Calculated properties

- tetragonal Pt2Si, uniaxial ε_[100] = +3.6%, ε⊥ = 0: GGA-PBEsol (remark: doubtful) energy relative to the unstrained cell 18.54 meV/atom
- Mg4HfSiO8 in C2/m, -2% uniaxial strain along [010]: GGA-PBE energy relative to the unstrained cell 2.503 meV/atom, uniaxial stress, positive in tension -3.504 GPa
- Mo2NbTi in Imm2, #44, -1.5% biaxial strain parallel to (001): SevenNet-0 (machine-learned potential) energy relative to the unstrained cell 4.250 meV/atom, mean in-plane stress, positive in tension -2.752 GPa
- Sn2NiCoCu4 in Amm2, #38, ε_[001] = +2.4%, uniaxial: SevenNet-l3i5 (machine-learned potential) energy relative to the unstrained cell 2.366 meV/atom, uniaxial stress, positive in tension 2.259 GPa
- GeSi15 in P3m1, #156, [0001], [11-20] shear strain component = +1.2%: Tersoff (force field) energy relative to the unstrained cell 0.417 meV/atom, shear stress 0.552 GPa
- SnCs2I6 double perovskite, uniaxial ε_[001] = +2%, ε⊥ = 0: r²SCAN energy relative to the unstrained cell 0.711 meV/atom, uniaxial stress, positive in tension 0.275 GPa
- GaCu2ScO4 in P312, #149, -1.5% biaxial strain parallel to (0001): PET-OMAD-S (machine-learned potential) energy relative to the unstrained cell 3.897 meV/atom, mean in-plane stress, positive in tension -3.665 GPa
- Nb4AsP3 in C2, +2% uniaxial strain along [010]: PET-OMAD-S (machine-learned potential) energy relative to the unstrained cell 3.018 meV/atom, uniaxial stress, positive in tension 3.003 GPa
- ilmenite-type TiMgO3, ε_[11-20] = -2%, uniaxial: PET-OMat-S (machine-learned potential) energy relative to the unstrained cell 3.139 meV/atom, uniaxial stress, positive in tension -4.658 GPa
- 19H-SiC in P3m1, #156, biaxially strained by +1% in the (10-10) plane, cell otherwise fixed: GGA-PBE energy relative to the unstrained cell 3.049 meV/atom, mean in-plane stress, positive in tension 5.387 GPa
- TiZr2HfO8 in C222, #21, ε_[100] = -3%, uniaxial: MACE-MPA-0 (machine-learned potential) energy relative to the unstrained cell 5.104 meV/atom, uniaxial stress, positive in tension -3.880 GPa
- W6MoN7 in P-6m2, +3% biaxial strain in the (11-20) plane: CHGNet 0.3.0 (machine-learned potential) energy relative to the unstrained cell 20.32 meV/atom, mean in-plane stress, positive in tension 9.141 GPa